Simulation summary

With r2SCAN, we obtain for BaInPd in P6̄2m, #189 a mean density of states in a window of roughly ±0.2 eV centred on E_F of 0.613 states/eV per atom.
Calculations on a (100)-oriented Bi₃La surface in I4/mmm, #139 (t_film = 4.7 Å) with LDA (VWN) yield a mean density of states in a window of roughly ±0.2 eV centred on E_F of 0.714 states/eV per atom.
Calculations on the (10-10) surface of ZrCu2Sn in P63/mmc (7.4 Å film) with r2SCAN yield a mean density of states in a window of roughly ±0.2 eV centred on E_F of 0.458 states/eV per atom.
Calculations on a (112̄0)-oriented BaGePd₂ surface in P6₃/mmc, #194 (t_film = 4.4 Å) with vdW-DF3-opt1 (remark: doubtful) yield a mean density of states in a window of roughly ±0.2 eV centred on E_F of 0.361 states/eV per atom.
With r2SCAN, we obtain for a (001)-oriented CrN₅Ti₄ surface in I4/mmm, #139 (t_film = 10.4 Å) (remark: not the ground state) a mean density of states in a window of roughly ±0.2 eV centred on E_F of 0.481 states/eV per atom, a spin polarisation in the vicinity of the Fermi level of 11.08 % and a max. atomic spin moment m_s of 2.484 Bohr magnetons.
With PBEsol, we obtain for a (110)-oriented Co₂Ni₄Pd₃ surface in C2/m, #12 (t_film = 10.2 Å) a mean density of states in a window of roughly ±0.2 eV centred on E_F of 1.288 states/eV per atom, a spin polarisation in the vicinity of the Fermi level of -77.09 % and a max. atomic spin moment m_s of 2.041 Bohr magnetons.
Calculations on Mo₄Zr in I4/m, #87 with HSE06 yield a mean density of states in a window of roughly ±0.2 eV centred on E_F of 0.446 states/eV per atom.
Calculations on a (101̄0)-oriented AsCoNi surface in P6̄2m, #189 (t_film = 20.8 Å) with r2SCAN yield a mean density of states in a window of roughly ±0.2 eV centred on E_F of 0.732 states/eV per atom.
Calculations on the (110) surface of YHf4Ru5 in P4/mmm (6.9 Å film) with LDA yield a mean density of states in a window of roughly ±0.2 eV centred on E_F of 0.936 states/eV per atom.
Calculations on MoNb₂Se₆ in C2/m, #12 with v2-sregTM (remark: doubtful: the k-mesh, or the interpolation on it, may be too coarse) yield a mean density of states in a window of roughly ±0.2 eV centred on E_F of 0.308 states/eV per atom.
With PBEsol, we obtain for a (100)-oriented AsPdRh surface in P4/nmm, #129 (t_film = 5.8 Å) a mean density of states in a window of roughly ±0.2 eV centred on E_F of 0.584 states/eV per atom.
Calculations on the (0001) surface of Pt2Au in P-3m1 (7.0 Å film) with HSE06 (remark: doubtful: the k-mesh, or the interpolation on it, may be too coarse) yield a mean density of states in a window of roughly ±0.2 eV centred on E_F of 0.419 states/eV per atom.
With r2SCAN, we obtain for a (112̄0)-oriented HfP₂Sb₂Zr₃ surface in P3m1, #156 (t_film = 3.8 Å) (remark: doubtful) a mean density of states in a window of roughly ±0.2 eV centred on E_F of 0.482 states/eV per atom.
In experiments on HoRu2Si2 (I4/mmm), the ordered moment is 9.25 μB (for Ho). With PBEsol+SOC, we obtain for HoRu2Si2 in I4/mmm a mean density of states in a window of roughly ±0.2 eV centred on E_F of 1.148 states/eV per atom, a max. atomic spin moment m_s of 3.504 Bohr magnetons and a max. abs. orbital moment on a single atom of 3.612 Bohr magnetons.
Calculations on the (110) surface of CoCuAl2 in Fm-3m (4.1 Å film) with r2SCAN+rVV10 yield a mean density of states in a window of roughly ±0.2 eV centred on E_F of 0.768 states/eV per atom.
With PBEsol, we obtain for the (001) surface of TaPd2Au6 in C2/m (12.2 Å film) (remark: doubtful) a mean density of states in a window of roughly ±0.2 eV centred on E_F of 0.596 states/eV per atom.